Computed values

Q: What does LAK on r2SCAN geometries give for Ta-substituted InGaZnO₄ (R3m, 25% of the Ga sublattice, 3.1×10²¹ cm⁻³) (crystal with separate Ga and Zn layers, neutral dopants in a periodic supercell, undoped r2SCAN lattice parameters, without SOC) (remark: not checked against measurements; dopant states pin the Fermi level, so the carrier count is an estimate)?
A: The mean energy of the lowest majority-spin Ta d level in the conduction band (above the valence band edge) is 4.36 eV, the bottom of the lowest majority-spin Ta d level in the conduction band (above the valence band edge) is 4.10 eV, the top of the lowest majority-spin Ta d level in the conduction band (above the valence band edge) is 4.70 eV, the lowest majority-spin Ta d-level occupancy in the CB is 34 % and the share on Ta of the lowest majority-spin Ta d level in the conduction band is 67 %.